First-principles data

compound	symmetry	system	theory	remark	result	expt.
Cd1 Mg1 Se3 Zn1	P3m1, #156	-	MACE-MPA-0+D3(BJ) (machine-learned potential)	-	Hill-averaged shear modulus GH 16.13 GPa; polycrystalline Young's modulus (Hill) 43.80 GPa; C11 78.41 GPa; C12 39.80 GPa; C13 33.80 GPa; C33 89.09 GPa	-
In1 O3 Sc1	Cm, #8	-	MACE-MPA-0 (machine-learned potential)	-	Hill-averaged shear modulus GH 41.63 GPa; polycrystalline Young's modulus (Hill) 113.6 GPa	-
Fe2AsI	P-6m2	-	PET-OMat-S (machine-learned potential)	-	Hill-averaged shear modulus GH 16.48 GPa; polycrystalline Young's modulus (Hill) 44.05 GPa; C11 94.11 GPa; C12 43.55 GPa; C13 13.24 GPa; C33 83.07 GPa	-
PdNi	P4/nmm	-	PET-OMat-S (machine-learned potential)	-	Hill-averaged shear modulus GH 64.43 GPa; polycrystalline Young's modulus (Hill) 172.6 GPa; C11 265.2 GPa; C12 117.5 GPa; C13 159.7 GPa; C33 207.1 GPa	-
CdTe (cadmium telluride)	P6222, #180	-	DFT (PBEsol)	-	Hill-averaged shear modulus GH 17.33 GPa; polycrystalline Young's modulus (Hill) 46.34 GPa; νH 0.337; longitudinal wave speed cL in a polycrystal 3.277 km/s; transverse elastic wave velocity in the polycrystal 1.625 km/s; Debye temperature (elastic) 174.1 K	CdTe (F-43m): shear modulus = 14.2 GPa, Poisson's ratio = 0.4; CdTe (cubic, F-43m): Debye temperature = 162 K (300 K); CdTe (zincblende, F-43m): Young's modulus = 37 GPa, longitudinal speed of sound = 3.4 km/s (300 K), transverse speed of sound = 1.7 km/s (300 K)
CdZnSnO4	Pmma	-	MACE-MPA-0 (machine-learned potential)	-	Hill-averaged shear modulus GH 45.71 GPa; polycrystalline Young's modulus (Hill) 122.6 GPa; νH 0.341; longitudinal wave speed cL in a polycrystal 5.442 km/s; transverse elastic wave velocity in the polycrystal 2.674 km/s; Debye temperature (elastic) 376.6 K	-
Ag6 Cd1 Cl8	Fm-3m, #225	-	PET-OMat-S (machine-learned potential)	-	Hill-averaged shear modulus GH 5.90 GPa; polycrystalline Young's modulus (Hill) 16.75 GPa; C11 42.05 GPa; C12 31.56 GPa; C13 29.73 GPa; C33 43.99 GPa	-
ZrS2	P63mc	-	PBE+D3(BJ)	-	Hill-averaged shear modulus GH 23.15 GPa; polycrystalline Young's modulus (Hill) 57.96 GPa; C11 134.9 GPa; C12 28.04 GPa; C13 10.68 GPa	-
Mo2 Ti1	I4/mmm, #139	-	EAM (force field)	-	Hill-averaged shear modulus GH 96.14 GPa; polycrystalline Young's modulus (Hill) 248.8 GPa; C11 329.6 GPa; C12 146.4 GPa; C13 144.0 GPa; C33 289.4 GPa	-
Ba1 Be1 Te2	R-3m, #166	-	revPBE	doubtful: the cell is unstable against strain in DFT	Hill-averaged shear modulus GH 28.79 GPa; polycrystalline Young's modulus (Hill) 74.84 GPa; C11 102.5 GPa; C12 39.86 GPa; C13 46.13 GPa; C33 91.71 GPa	-
Al3 As5 Ga3 Sb1	P3m1, #156	-	DFT (PBEsol)	-	Hill-averaged shear modulus GH 37.43 GPa; polycrystalline Young's modulus (Hill) 94.49 GPa; C11 122.2 GPa; C12 43.84 GPa; C13 33.08 GPa; C33 131.9 GPa	-
Ga2 In1 P3	P3m1, #156	-	DFT-LDA	-	Hill-averaged shear modulus GH 46.11 GPa; polycrystalline Young's modulus (Hill) 116.4 GPa; C11 148.5 GPa; C12 49.09 GPa; C13 42.70 GPa	-
Cu3 Ga1 N1	Pm-3m, #221	-	PET-OMAD-S (machine-learned potential)	-	Hill-averaged shear modulus GH 26.93 GPa; polycrystalline Young's modulus (Hill) 75.52 GPa; C11 185.1 GPa; C12 100.3 GPa; C44 19.69 GPa; νH 0.402	-
InAlAsP	Pmn21	-	PET-OMat-S (machine-learned potential)	-	Hill-averaged shear modulus GH 34.97 GPa; polycrystalline Young's modulus (Hill) 88.50 GPa	-
Ga1 N4 Sc2 Y1	I4/mmm, #139	-	MACE-MPA-0 (machine-learned potential)	-	Hill-averaged shear modulus GH 112.5 GPa; polycrystalline Young's modulus (Hill) 278.1 GPa; C11 307.5 GPa; C12 88.65 GPa; C13 112.0 GPa; C33 351.4 GPa	-
Mg3Cd3Mn2O8	Pmm2	-	SevenNet-l3i5 (machine-learned potential)	not the ground state	Hill-averaged shear modulus GH 56.29 GPa; polycrystalline Young's modulus (Hill) 148.6 GPa; νH 0.320; longitudinal wave speed cL in a polycrystal 6.059 km/s; transverse elastic wave velocity in the polycrystal 3.119 km/s; Debye temperature (elastic) 459.0 K	-
MnFeNi6	Cmmm	-	MACE-MPA-0 (machine-learned potential)	-	Hill-averaged shear modulus GH 99.54 GPa; polycrystalline Young's modulus (Hill) 256.1 GPa	-
ordered MgSn0.5Ge0.5O3	R3, #146	-	rigid-ion Morse (force field)	-	Hill-averaged shear modulus GH 106.9 GPa; polycrystalline Young's modulus (Hill) 272.8 GPa; C11 350.6 GPa; C12 128.2 GPa; C13 131.6 GPa; C33 339.8 GPa	-
Al2 Ga1 P2 Sb1	P3m1, #156	-	DFT (PBEsol)	-	Hill-averaged shear modulus GH 36.46 GPa; polycrystalline Young's modulus (Hill) 93.15 GPa; C11 120.9 GPa; C12 46.30 GPa; C13 37.08 GPa; C33 145.5 GPa	-
B1 indium nitride	-	in the unit cell of ScN	MACE-MPA-0 (machine-learned potential)	-	Hill-averaged shear modulus GH 139.1 GPa; polycrystalline Young's modulus (Hill) 364.6 GPa; C11 524.5 GPa; C12 218.9 GPa; C44 130.6 GPa; νH 0.311	-
ZnHfO3	R3c	-	SevenNet-0 (machine-learned potential)	-	Hill-averaged shear modulus GH 71.75 GPa; polycrystalline Young's modulus (Hill) 190.2 GPa; C11 297.5 GPa; C12 150.5 GPa; C13 126.5 GPa; C33 247.8 GPa	-
YBr3 (yttrium bromide)	Pm-3m, #221	-	PET-OMat-S (machine-learned potential)	-	Hill-averaged shear modulus GH 13.92 GPa; polycrystalline Young's modulus (Hill) 35.99 GPa; C11 74.77 GPa; C12 6.11 GPa; C44 6.80 GPa	-
Cd2 Mg1 O6 Zn3	Cm, #8	-	MACE-MPA-0+D3(BJ) (machine-learned potential)	-	Hill-averaged shear modulus GH 28.15 GPa; polycrystalline Young's modulus (Hill) 78.10 GPa; νH 0.387; longitudinal wave speed cL in a polycrystal 5.235 km/s; transverse elastic wave velocity in the polycrystal 2.245 km/s; Debye temperature (elastic) 317.9 K	-
γ-indium monoselenide	-	-	PBE+D3(BJ)	-	Hill-averaged shear modulus GH 14.96 GPa; polycrystalline Young's modulus (Hill) 37.91 GPa; E − E(P63/mmc) -1.94 meV/atom	-
Fe7Co	Cmmm	-	PET-OMat-S (machine-learned potential)	-	Hill-averaged shear modulus GH 81.99 GPa; polycrystalline Young's modulus (Hill) 204.7 GPa; νH 0.248; longitudinal wave speed cL in a polycrystal 5.475 km/s; transverse elastic wave velocity in the polycrystal 3.168 km/s; Debye temperature (elastic) 464.8 K	-
SrMnNO2	P4/mmm	-	PET-OMat-S (machine-learned potential)	-	Hill-averaged shear modulus GH 63.54 GPa; polycrystalline Young's modulus (Hill) 157.5 GPa; C11 170.0 GPa; C12 56.32 GPa; C13 63.52 GPa; C33 205.7 GPa	-
ordered Sn0.25Ge0.375Si0.375	P3m1, #156	-	DFT-LDA	doubtful	Hill-averaged shear modulus GH 41.04 GPa; polycrystalline Young's modulus (Hill) 103.1 GPa; C11 123.4 GPa; C12 54.78 GPa; C13 28.53 GPa; C33 163.2 GPa	-
Ca2Zn3Si	R-3m	-	PET-OMAD-S (machine-learned potential)	-	Hill-averaged shear modulus GH 33.74 GPa; polycrystalline Young's modulus (Hill) 84.27 GPa; C11 108.1 GPa; C12 34.93 GPa; C13 33.98 GPa; C33 84.56 GPa	-
TaWPt2Te8	P2/m	-	PET-MAD-S 1.6 (machine-learned potential)	-	Hill-averaged shear modulus GH 12.78 GPa; polycrystalline Young's modulus (Hill) 34.57 GPa; νH 0.352; longitudinal wave speed cL in a polycrystal 2.502 km/s; transverse elastic wave velocity in the polycrystal 1.195 km/s; Debye temperature (elastic) 132.6 K	-
wurtzite boron phosphide	-	-	DFT-LDA	-	Hill-averaged shear modulus GH 169.1 GPa; polycrystalline Young's modulus (Hill) 384.9 GPa; C11 428.2 GPa; C12 67.04 GPa; C13 30.29 GPa	BP (F-43m): shear modulus = 136 GPa, Young's modulus = 324 GPa
Ga4P3Sb	Amm2	-	DFT (PBE)	-	Hill-averaged shear modulus GH 41.91 GPa; polycrystalline Young's modulus (Hill) 103.3 GPa; νH 0.232; Vickers hardness predicted by an empirical model 6.328 GPa; longitudinal wave speed cL in a polycrystal 5.195 km/s; transverse elastic wave velocity in the polycrystal 3.068 km/s	-
ordered SrAgSi0.5Ge0.5	Pmm2, #25	-	PET-OMat-S (machine-learned potential)	doubtful: it relaxed to a cell whose proportions differ from the given one's by over 8%	Hill-averaged shear modulus GH 22.00 GPa; polycrystalline Young's modulus (Hill) 56.54 GPa	-